Simulation summary

According to r²SCAN, an O atom (bonded to 3 In and 1 Zn; 3.80 Å from the defect) at interstitial H (charge +1; as a hydroxyl; nearest metals In at 2.6 Å, In at 2.7 Å, In at 2.9 Å, In at 3.0 Å and In at 3.2 Å) in amorphous In-Zn mixed oxide with a molar In-to-Zn ratio of 5:1 (remark: not checked against measurements; a learned potential made the glass; without the cell's charged background, about 0.2 eV higher per unit of positive charge; with the core hole its sign may differ) has an initial-state O 1s core-level binding energy shift relative to the O average in the defect-free film of 0.19 eV and an initial-state contribution to the O 1s binding energy shift, referenced to the same atom with no defect present of 0.10 eV.
According to transition-state theory on r²SCAN+rVV10, the reaction [C4H10O2Si]H* + HfCl4 → [C4H10O2Si]HfCl3* + HCl at a full inhibitor layer of butyltrihydroxysilane (bound by Si(nBu)(OH)3 + H* → SiC4H11O2* + H2O; 2.8 per nm²) on amorphous SiO2 with 4.1 OH per nm² (1.45 nm² cell, gas at 10 Pa) (remark: not checked against measurements; one patch of a glass that a learned potential made; the slab has a lower form; with estimated vibrations) has a log10(net TOF / s⁻¹) at 150 °C, without competing reactions of 3.1, a log10(net TOF / s⁻¹) at 250 °C, without competing reactions of 4.1 and a log10(net TOF / s⁻¹) at 350 °C, without competing reactions of 4.1.
At the LAK on r²SCAN geometries level, an O atom (bonded to 2 In and 2 Zn; 2.75 Å from the defect) at an O vacancy holding one H (charge +1; as H on metal; the missing O was bonded to 3 In; nearest metals In at 1.9 Å, In at 2.2 Å, In at 2.3 Å, Ga at 2.9 Å and Ga at 3.5 Å) in a-InGaZnO4 (cooling rate 3 K/ps) (remark: such values missed their lab check; a learned potential made the glass) shows a C_Q(¹⁷O) of 3.64 MHz.
According to GGA-PBEsol, interstitial oxygen diffusion in gallium(III) arsenide (GaAs) (path: the lowest for long-range travel, charge 0) (remark: the same calculation in r2SCAN missed its lab check) has a lowest eigenvalue of the saddle-point elastic dipole tensor relative to the orientation-averaged ground state (positive for lattice expansion) of -2.4 eV, a middle principal value of the elastic dipole difference between the transition state and the orientational average of the ground state, positive for expansion of 1.2 eV and a ΔP_max, largest principal elastic dipole of the transition state after subtracting the orientation-averaged ground-state dipole (positive for dilatation of the crystal) of 2.0 eV.